[PBE0-D3(BJ)] gas-phase reaction SeCl(NiPr2) → SeCl + NiPr2: length of the Se-N bond to the dissociating ligand before dissociation = 1.762 Å, total bond order to the leaving ligand (Wiberg-Mayer analysis) = 1.14, relaxed force constant of the breaking bond = 414 N/m, sum of Bader atomic charges over the leaving ligand in the reactant = -0.26 e, electronic dissociation energy to unrelaxed fragments = 278 kJ/mol
[DFT (r2SCAN)] adatom of lanthanum on the (112)-oriented surface of ThSi2-type LaSi2 terminated by silicon atoms, unreconstructed surface, lowest-energy termination (remark: not checked against measurements; uses lower magnetic states in which it wasn't relaxed; this ideal face wouldn't be stable in equilibrium): attempt frequency ν_0 (Vineyard) across [-110] = 23 THz, imaginary frequency of the transition state across [-110] (absolute value) = 1.5 THz
[r2SCAN ΔSCF on r2SCAN+rVV10 geometries] bare Si(100), with buckled dimers (p(2×2)), Cl atom (bonded to Zr; one of 2 alike) of intact adsorbed ZrCl4, coverage 0.85 per nm² (remark: its lab check passed, but had no case like this; partly dissociated, with a bond stretched by over 18%; at best metastable, as a reacted form is lower): E_B(Cl 2p3/2) (adsorbate-free surface E_vac = 0, calibrated to one experimental line) = 203.14 eV
[optB88-vdW//rev-vdW-DF2] the reaction Si2H6* + Cl* → SiH3SiH2* + HCl* on Co/Si-terminated CoSi(100) (remark: the same calculation in rev-vdW-DF2 missed its lab check): activation barrier from reactants adsorbed at infinite separation = 0.83 eV